First-principles data

HSE06 ΔSCF on r²SCAN+rVV10 geometries predicts that a surface O atom (bonded to Ti, and to Al of the adsorbate; 0.2 Å below the adsorbate-free surface's top heavy atom) beside the adsorbed product of the step O-H* + AlCl3 → O-AlCl2* + HCl on (001)-oriented anatase TiO2 after surface hydroxylation (4.7 × 10¹⁴ terminal OH groups/cm²) (θ = 0.78 nm⁻²) (remark: its lab check passed, but had no case like this; the real surface's full reconstruction is left out; the product may have lower forms) has an O 1s BE (vs. E_vac of the adsorbate-free surface, one-point calibration to experiment) of 535.69 eV and an O 1s chemical shift referenced to the substrate's own O 1s line of -0.07 eV.
r²SCAN ΔSCF on r²SCAN+rVV10 geometries predicts that a surface O atom (bonded to 2 Al, and to Ga of the adsorbate; level with the adsorbate-free surface's top heavy atom) beside intact adsorbed GaMe3 on pristine surface of amorphous Al2O3 (θ = 0.90 nm⁻²) (remark: its lab check passed, but had no case like this; one small patch, and a learned potential made the glass; partly dissociated, with a bond stretched by over 18%; at best metastable, as a reacted form is lower) has an O 1s BE (vs. E_vac of the adsorbate-free surface, one-point calibration to experiment) of 536.47 eV, an O 1s chemical shift referenced to the substrate's own O 1s line of -0.41 eV, an O 1s BE shift from the substrate line (initial-state part only) of -0.26 eV and a final-state component of the O 1s CLS (referenced to the substrate line) of -0.15 eV.